First-principles data

* In<sub>6</sub>TeS<sub>2</sub>Se<sub>3</sub>, isolated sheet: r2SCAN+D3(BJ)-ATM+SOC (remark: doubtful) E<sub>vac</sub> − E<sub>VBM</sub> 5.9 eV
* SrSn<sub>2</sub>Se<sub>3</sub>, (010) surface slab, about 11 Å thick (on the ordered crystal's own axes), with S for the outermost Se: mTASK E<sub>vac</sub> − E<sub>VBM</sub> 4.1 eV